r²SCAN predicts that monoclinic Ga4Sr3Zn2 (C2/m, No. 12) (remark: metallic, and in good metals electrons carry most of the heat) has a B/G of 2.04, a compressional wave velocity of 3.73 km s⁻¹, a transverse sound velocity of 2.03 km s⁻¹, a Debye sound velocity vD of 2.26 km s⁻¹, a Debye temperature of 229 K and a minimum lattice thermal conductivity of 0.50 W/(m·K). r2SCAN+rVV10 predicts that tetragonal GeIrSr (P4/nmm, No. 129) (remark: metallic, and in good metals electrons carry most of the heat) has a B/G of 1.14, a compressional wave velocity of 3.17 km s⁻¹, a transverse sound velocity of 2.02 km s⁻¹, a Debye sound velocity vD of 2.22 km s⁻¹, a Debye temperature of 229 K and a minimum lattice thermal conductivity of 0.48 W/(m·K). r²SCAN gives rhombohedral Ag2BaIn4Pd (R-3m, No. 166) (remark: metallic, and in good metals electrons carry most of the heat) a B/G of 2.66, a compressional wave velocity of 3.27 km s⁻¹, a transverse sound velocity of 1.64 km s⁻¹, a Debye sound velocity vD of 1.84 km s⁻¹, a Debye temperature of 188 K and a minimum lattice thermal conductivity of 0.43 W/(m·K). r²SCAN predicts that triclinic As2InKO7 (P-1, No. 2) has a B/G of 1.53, a compressional wave velocity of 4.18 km s⁻¹, a transverse sound velocity of 2.47 km s⁻¹, a Debye sound velocity vD of 2.74 km s⁻¹, a Debye temperature of 329 K and a minimum lattice thermal conductivity of 0.83 W/(m·K). r2SCAN+rVV10 predicts that tetragonal Cd3Mg2S4Te (I-4m2, No. 119) has a B/G of 3.51, a compressional wave velocity of 4.34 km s⁻¹, a transverse sound velocity of 1.97 km s⁻¹, a Debye sound velocity vD of 2.22 km s⁻¹, a Debye temperature of 224 K and a minimum lattice thermal conductivity of 0.53 W/(m·K). r²SCAN gives orthorhombic B10CrLa2 (Pbam, No. 55) (remark: metallic, and in good metals electrons carry most of the heat) a B/G of 1.23, a compressional wave velocity of 8.41 km s⁻¹, a transverse sound velocity of 5.25 km s⁻¹, a Debye sound velocity vD of 5.79 km s⁻¹, a Debye temperature of 778 K and a minimum lattice thermal conductivity of 2.1 W/(m·K). r2SCAN+rVV10 gives monoclinic Ag2InTe3 (Cc, No. 9) (remark: metallic, and in good metals electrons carry most of the heat) a B/G of 5.68, a compressional wave velocity of 3.06 km s⁻¹, a transverse sound velocity of 1.16 km s⁻¹, a Debye sound velocity vD of 1.31 km s⁻¹, a Debye temperature of 123 K and a minimum lattice thermal conductivity of 0.29 W/(m·K). r²SCAN gives Au2Si (Fm-3m) (remark: metallic, and in good metals electrons carry most of the heat) a B/G of 4.16, a compressional wave velocity of 3.66 km s⁻¹, a transverse sound velocity of 1.56 km s⁻¹, a Debye sound velocity vD of 1.76 km s⁻¹, a Debye temperature of 201 K and a minimum lattice thermal conductivity of 0.55 W/(m·K). r²SCAN gives triclinic GeH2K3NO3 (P-1, No. 2) a B/G of 2.08, a compressional wave velocity of 4.49 km s⁻¹, a transverse sound velocity of 2.43 km s⁻¹, a Debye sound velocity vD of 2.71 km s⁻¹, a Debye temperature of 329 K and a minimum lattice thermal conductivity of 0.86 W/(m·K). r²SCAN gives hexagonal FeIn2Zr6 (P-62m, No. 189) (remark: metallic, and in good metals electrons carry most of the heat) a B/G of 2.03, a compressional wave velocity of 4.78 km s⁻¹, a transverse sound velocity of 2.61 km s⁻¹, a Debye sound velocity vD of 2.91 km s⁻¹, a Debye temperature of 310 K and a minimum lattice thermal conductivity of 0.71 W/(m·K). r2SCAN+U+rVV10 gives triclinic C10H20MnO12 (P-1, No. 2) a B/G of 2.44, a compressional wave velocity of 4.67 km s⁻¹, a transverse sound velocity of 2.41 km s⁻¹, a Debye sound velocity vD of 2.69 km s⁻¹, a Debye temperature of 394 K and a minimum lattice thermal conductivity of 1.3 W/(m·K). r²SCAN gives cubic PaC (protactinium monocarbide) (Fm-3m, No. 225) (remark: metallic, and in good metals electrons carry most of the heat) a B/G of 2.12, a compressional wave velocity of 4.89 km s⁻¹, a transverse sound velocity of 2.63 km s⁻¹, a Debye sound velocity vD of 2.94 km s⁻¹, a Debye temperature of 344 K and a minimum lattice thermal conductivity of 0.87 W/(m·K).